{"formula": "orthorhombic Bi2Se2S", "sg": "Pnma", "xc": "r²SCAN+rVV10", "net magnetic moment μ [μB per atom]": 0.00}
{"formula": "orthorhombic potassium metatitanate", "sg": "Cmcm", "xc": "HSE06", "net magnetic moment μ [μB per atom]": 0.00}